Task: estimate the LDA result for single-layer Ga2Se3 with an α-In2Se3-type structure (at +4% biaxial strain, in a form with sixfold metals and the middle anion centred (AbCaB), on the polar form's lattice) (remark: not checked against measurements).
Answer: energy measured from that of the polar configuration 510.84 meV per 5-atom cell

Q: What does PBEsol give for the In2Se3 monolayer (α-In2Se3 type) (in a form that is polar, but stacked as AbBaC, on its own relaxed lattice) (remark: not checked against measurements)?
A: The energy measured from that of the polar configuration is 8.99 meV per 5-atom cell.

Task: estimate the r2SCAN+rVV10 result for single-layer In2S3 with an α-In2Se3-type structure (lowest form kept from a search in a 3×1 cell, on the polar form's lattice, space group P1) (remark: not checked against measurements; only roughly relaxed, and may have returned to the polar or another known form).
Answer: energy measured from that of the polar configuration -38.00 meV per 5-atom cell, magnitude of the electrostatic potential step across it 0.120 V and thickness between the outermost atomic planes 6.04 Å

Task: estimate the r2SCAN+rVV10 result for single-layer Ga2S3 with an α-In2Se3-type structure (at -2% biaxial strain, in a form that is polar, but stacked as AbBaC, on the polar form's lattice) (remark: not checked against measurements).
Answer: energy measured from that of the polar configuration 8.20 meV per 5-atom cell